formula & symmetry & case & theory & remark & result \\
\hline
α-cristobalite SiO$_{2}$(101) surface with 4.9 single silanol groups per nm² & - & loss peak (mostly the O-H stretch of weakly hydrogen-bonded OH bonded to Si) in the infrared difference spectrum (after less before, reacting groups only, field normal to the surface, 20 cm-1 line width) of the step O-H* + HfCp(NMe2)3 → O-Hf(C5H5)(NMe2)2* + HNMe2, 1.6 nm² cell & r²SCAN+rVV10 & not checked against measurements; the product may have lower forms & magnitude of the negative IR difference peak per cell, as the intensity of one line of equal height 36 km/mol \\
Si-O bond breaking by HF(aq) in SiO$_{2}$ modeled as a Si(OSiH$_{3}$)F$_{2}$-OSiH$_{3}$ cluster & - & 2 further explicit waters, etchant at 1 mol/L, associative path & r²SCAN-D4/SMD//B3LYP-D4 & this method missed its lab check; the change with temperature is unreliable; rough, as its top isn't a saddle & common logarithm of the transition-state theory (TST) rate per bond per second in 1 molar etchant at 80 °C 6.0 \\
Si-O bond breaking by HF(aq) in SiO$_{2}$ modeled as a Si(OSiH$_{3}$)$_{2}$(OH)-OH cluster & - & 3 further explicit waters, etchant at 1 mol/L, associative path & ωB97M-V/SMD//B3LYP-D4 & this method missed its lab check & gas-phase electronic contribution to ΔG‡ at 25 °C -0.3 kJ mol⁻¹; contribution of implicit solvation to the free energy of activation at 25 °C -10.4 kJ mol⁻¹; ΔZPE term of the free-energy barrier ΔG‡ at 25 °C 9.2 kJ mol⁻¹; thermal enthalpy correction to ΔG‡ (excluding ZPE) at 25 °C -3.2 kJ mol⁻¹; −TΔ‡S (25 °C) 60.1 kJ mol⁻¹ \\
amorphous InGaZnO4 with 6.9 OH per nm² & - & reaction O-H* + AlMe2(OiPr) → O-AlMe(OiPr)* + CH4 (first ligand exchange), 1.16 nm² cell & r²SCAN+rVV10 & this method missed its lab check on barriers; one patch of a glass that a learned potential made; the saddle covers only part of the step & activation energy from the adsorbed state 0.83 eV; E(TS) − E(separated reactants) -2.20 eV; E(TS) − E(adsorbed products) 1.78 eV \\
monoclinic HfO$_{2}$ & - & substitutional Si impurity at the Hf site neighboring a N interstitial, charge -1, at a 4-fold site of O, C1 symmetry & HSE06 at r²SCAN's lattice & - & average distance between the defect Si atom and 3 neighboring O atoms 1.662 Å; N–O bond length at the defect 1.427 Å \\
aqueous cleavage of the Al-O bond of Al(OH)2(H2O)-OSi(OH)3 (a cluster model of a silicate of Al) by two HF & - & 3 further explicit waters, etchant at 1 mol/L, its parts already together, a path on which the metal first binds the new group & PBE0-D3(BJ)/SMD//B3LYP-D4 & this method missed its lab check; includes the metal's uptake of water; the metal may hold too few waters; forms with a further bridge, which can be much lower, were left out & Gibbs free energy of association of the separated reactants into the reactant complex at 25 °C -34.2 kJ mol⁻¹; free energy of TS1 (Al–F formation with H transfer) relative to the isolated reactants at 25 °C -1.3 kJ mol⁻¹; ΔG(INT1) at 25 °C relative to separated reactants (scissile bond intact, incoming non-water ligand coordinated to the metal) -64.9 kJ mol⁻¹; free energy of the second transition state (formation of the Al–F bond) relative to the isolated reactants at 25 °C -25.0 kJ mol⁻¹; relative free energy of the bond-intact second intermediate bearing a new non-aqua ligand on the metal (25 °C, sum of isolated reactants set to zero) -82.3 kJ mol⁻¹; free energy of the third transition state (2 hydrogen transfers) relative to the isolated reactants at 25 °C -47.9 kJ mol⁻¹ \\
Y-doped tetragonal (P42/nmc) ZrO$_{2}$ with Y on 18.8% of cation sites and compensating vacancies on 4.69% of O sites & - & stress-free, one quasi-random Zr26Y6O61 cell & r²SCAN+rVV10 & nearer to cubic than to tetragonal & average QTAIM atomic charge of Y 2.26 e; average QTAIM atomic charge of Zr 2.69 e; average QTAIM atomic charge of O -1.37 e \\
Al:ZrO$_{2}$ in the antipolar Pbca phase, 6.25 cation% Al, with compensating V_O on 1.56% of O sites & - & clamped to the polar phase's (111) plane at +2% biaxial strain, in its own lowest orientation, one quasi-random Zr30Al2O63 cell & r²SCAN+rVV10 & - & average QTAIM atomic charge of Al 2.59 e; average QTAIM atomic charge of Zr 2.69 e; average QTAIM atomic charge of O -1.36 e \\
bare copper(111) versus amorphous TiO$_{2}$, OH coverage 4.1 nm⁻² & - & initial uptake of HfI4 with no inhibitor, precursor at 10 Pa & transition-state theory on rev-vdW-DF2//r²SCAN+rVV10 (no better than guessing on published processes) & this method missed its lab check on sticking probabilities; first steps on ideal surfaces, not a film's selectivity; one patch of a glass that a learned potential made; this approach missed its lab check on selectivity; uptake on Cu(111) may be too high; uptake on TiO2 may be too high & decadic logarithm of the uptake rate ratio r(Cu(111))/r(TiO$_{2}$) at 150 °C 0.0; decadic logarithm of the uptake rate ratio r(Cu(111))/r(TiO$_{2}$) at 250 °C 0.0; decadic logarithm of the uptake rate ratio r(Cu(111))/r(TiO$_{2}$) at 350 °C -0.9 \\
Cu + Ag system (two neutral atoms in free space) & - & lowest electronic state found, the interaction energy over the bare nuclei's repulsion & scalar-relativistic r²SCAN & not checked against measurements & screening function at r = 2.2 Å -0.000207 \\
the gas-phase reaction In(acac) → In + acac & - & acac: acetylacetonato & a collision-limit estimate on r²SCAN-D4//PBE0-D3(BJ) & not checked against measurements; spin-orbit coupling is treated only roughly & upper limit of log10 k∞ (k∞ in s⁻¹) at 200 °C -24.3; upper limit of log10 k∞ (k∞ in s⁻¹) at 300 °C -17.1; upper limit of log10 k∞ (k∞ in s⁻¹) at 400 °C -12.0 \\
Al$_{3}$Ta & I4/mmm, #139 & Ta_Al-V_Al pair, D022 structure & RPBE & the same calculation in r2SCAN missed its lab check on diffusion in compounds & migration barrier in the basal plane 1.37 eV; E$_{a}$ for diffusion in the a–b plane, formation energy included, stoichiometric material at 300 °C 3.61 eV; basal-plane migration barrier relative to the lowest metastable state on the path 0.62 eV; migration barrier along c 1.70 eV; activation energy for diffusion along c (formation + migration), stoichiometric crystal at 300 °C 3.95 eV \\
the gas-phase reaction HfCpCl3 + cyclo[OSiH2OSiH2OSiH2OSiH2] → Hf(OSiH2OSiH2OSiH2OSiH2(cyclo[CHCHCHCHCH]))Cl3 & - & second reactant: a molecular model of a siloxane ring of four Si; surface modeled: silica & ωB97M-V//ωB97X-D3(BJ) & not checked against measurements; the new group bends back onto the metal, which a surface may not allow & enthalpy of reaction at 298 K 52.6 kJ mol⁻¹; ΔG$_{r}$ at 1 bar and 100 °C 124.0 kJ mol⁻¹; ΔG$_{r}$ at 1 bar and 200 °C 143.9 kJ mol⁻¹; ΔG$_{r}$ at 1 bar and 300 °C 163.6 kJ mol⁻¹; ΔG$_{r}$ at 1 bar and 400 °C 183.3 kJ mol⁻¹ \\
Fe + Ni system (two neutral atoms in free space) & - & lowest electronic state found, head-on collision, by centre-of-mass energy & scalar-relativistic ωB97M-V & not checked against measurements & r$_{min}$(E = 1 eV) 1.692 Å; r$_{min}$(E = 3 eV) 1.570 Å; r$_{min}$(E = 10 eV) 1.378 Å; r$_{min}$(E = 30 eV) 1.160 Å; r$_{min}$(E = 100 eV) 0.923 Å; r$_{min}$(E = 300 eV) 0.716 Å \\
amorphous indium zinc oxide with an atomic In:Zn ratio of 1:1 & - & O atom (bonded to 3 In and 1 Zn; 2.93 Å from the defect) at an O vacancy holding one H (charge +1; as H on metal; the missing O was bonded to 2 In and 1 Zn; nearest metals In at 2.0 Å, Zn at 2.1 Å, In at 2.2 Å, In at 3.1 Å and Zn at 3.7 Å) & DFT-r2SCAN & not checked against measurements; a learned potential made the glass; without the cell's charged background, about 0.2 eV higher per unit of positive charge; with the core hole its sign may differ & O 1s binding energy shift without final-state effects, relative to the O average in the defect-free film 0.12 eV; initial-state O 1s core-level binding energy shift relative to the same atom in the defect-free structure 0.18 eV \\
NiAl & Pm$\bar{3}$m, #221 & substitutional Mn impurity at the Ni site & DFT-r2SCAN & not checked against measurements & E$_{sol}$(Mn), μ_Mn = E$_{bulk}$(Mn), μ_Ni = E$_{bulk}$(Ni) 1.20 eV \\
gaseous NiI & - & name: nickel monoiodide & ωB97M-V//ωB97X-D3(BJ) & not checked against measurements; the double hybrid and the other functionals disagree; a ground state's spin is unsure; probably a little low, as the bonds to iodine come out too short & anion VDE 1.47 eV \\
substitutional nitrogen impurity (N_O) in amorphous In-Ga-Zn-O of composition In:Ga:Zn = 2:3:1 & - & at an O site originally bonded to Ga at 1.86 Å, Zn at 2.05 Å, In at 2.10 Å, In at 2.30 Å & DD-PBE0 & a learned potential made the glass; not checked against measurements, and a related check on crystals missed; one site in one model & (+/-) CTL below the CBM 1.22 eV; (+/-) CTL above the VBM 2.32 eV \\
Ge_Ga + H near the interface of amorphous Al$_{2}$O$_{3}$ on amorphous InGaZnO$_{4}$ & - & 2.2 Å into the amorphous InGaZnO4 from interface 1 & DFT-r2SCAN & one site in one model; shallow levels aren't counted & equilibrium charge state over the entire bandgap of amorphous InGaZnO$_{4}$ 2 e \\
free-standing (01-11) film of 4 cation layers cut from hexagonal (P-3m1) La2O3 & - & indexed on a 3.9 × 3.9 × 6.1 Å cell, bare & one-shot HSE06 on r²SCAN+rVV10 orbitals and geometries & this method missed its lab check; the k-mesh can miss a band edge & ionization energy from the bulk VBM averaged over both surfaces 5.88 eV \\
gas-phase dissociation GeEt2Cl2⁻ → GeEt2Cl + Cl⁻ & - & - & ωB97M-V//ωB97X-D3(BJ) & not checked against measurements & 0 K dissociation energy 1.40 eV \\
single Pt atom on Se-deficient freestanding monolayer GaSe, one Se atom removed from the top surface & - & - & r²SCAN+rVV10 & not checked against measurements; the path crosses beside the opening; a trap on the path costs more to leave; from below, a trap on the path costs more to leave & penetration barrier from above, relative to the landing site 3.29 eV; penetration barrier from below, relative to the landing site 0.36 eV \\
Σ43 (335)[1-10] symmetric tilt grain boundary in fluorite CoSi2 & - & - & DFT-PBEsol & not checked against measurements; may include another fault beside the boundary; a lower structure may exist; may depend on the cell's size & grain boundary energy 1.052 J/m^2 \\
(11$\bar{2}$0) twin grain boundary in WC-structured WC & - & - & DFT-r2SCAN & not checked against measurements & work of separation into two free surfaces 5.26 J/m^2 \\
O vacancy near the interface of amorphous Al$_{2}$O$_{3}$ on the (001) surface of bixbyite In$_{2}$O$_{3}$ & - & 4.7 Å into the bixbyite In2O3 from interface 1 & TASK & one site in one model; the same calculation in HSE06 missed its lab check & ε(+2/+1) − E$_{VBM}$ of bixbyite In$_{2}$O$_{3}$ 2.10 eV; ε(+1/0) − E$_{VBM}$ of bixbyite In$_{2}$O$_{3}$ 2.22 eV \\
the gas-phase reaction ScCl2(OSiMe3) → ScCl2 + OSiMe3 & - & - & a collision-limit estimate on ωB97M-V//PBE0-D3(BJ) & not checked against measurements; unsure, as CCSD(T) disagrees & upper limit of log10 k∞ (k∞ in s⁻¹) at 200 °C -42.0; upper limit of log10 k∞ (k∞ in s⁻¹) at 300 °C -31.4; upper limit of log10 k∞ (k∞ in s⁻¹) at 400 °C -23.9 \\
gas-phase reaction HfCpCl3 + Si(NH2)(OSiH3)3 → Hf(NHSi(OSiH3)3)Cl3 + CpH & - & second reactant: a molecular model of an amino group on oxide; surface modeled: silicon oxynitride & r²SCAN-D4//ωB97X-D3(BJ) & not checked against measurements; another of the model's groups binds in the highest saddle, which may lie too low & Δ‡H at 298 K (singlet PES, referenced to separated reactants) 66.3 kJ mol⁻¹ \\
interstitial H in amorphous In-Ga-Zn oxide (In:Ga:Zn = 3:2:1) & - & - & HSE06 + transition-state theory with r²SCAN prefactors & a learned potential made the glass; the activation energy is too high, to judge by measurements & standard deviation over samples of the activation energy of the defect's diffusivity at charge +1, 100 to 400 °C 0.19 eV \\
gas-phase dissociation BMe(OiPr) → BMe + OiPr & - & - & PBE0-D3(BJ)//ωB97X-D3(BJ) & not checked against measurements & 0 K bond dissociation energy 4.89 eV \\
(30$\bar{3}$2) twin interface in WC-type TaN & - & - & PBEsol + Landauer transport & the same calculation in r2SCAN missed its lab check on pure metals' clean boundaries; a lower structure may exist; sensitive to the cell, as the crystal has few channels; its magnetic state is unsure & RA_↑ 190 fΩ m²; spin-down channel area-specific resistance 190 fΩ m² \\
amorphous In-Ga-Zn oxide (In:Ga:Zn = 5:1:3) & - & O atom (bonded to 3 In; 2.72 Å from the defect) at interstitial H (charge -1; as a hydroxyl; nearest metals Zn at 2.6 Å, In at 2.6 Å, Zn at 3.0 Å, In at 3.0 Å and In at 3.2 Å) & DFT-r2SCAN & not checked against measurements; a learned potential made the glass; it may ionize in a larger cell; metals trap two of the electrons, and in HSE06 such forms are almost never as stable as charge +1; includes a lasting rearrangement of the glass; without the cell's charged background, about 0.2 eV higher per unit of positive charge; with the core hole its sign may differ & O 1s binding energy shift without final-state effects, relative to the O average in the defect-free film -0.72 eV; initial-state O 1s core-level binding energy shift relative to the same atom in the defect-free structure -0.47 eV \\
oxidative attack of H$_{2}$O$_{2}$ on the Si–Si bond of Si(SiH$_{3}$)$_{2}$(OH)–SiH$_{3}$ (a cluster representing silicon) in water & - & 3 further explicit waters, etchant at 1 mol/L, multistep oxidation & LC-ωPBE-D3(BJ)/SMD//B3LYP-D4 & this method missed its lab check; in ωB97M-V/SMD it lies below a neighboring minimum, so is no barrier from that side & free energy of TS1 (Si–O formation with H transfer) relative to the isolated reactants at 25 °C 82.2 kJ mol⁻¹ \\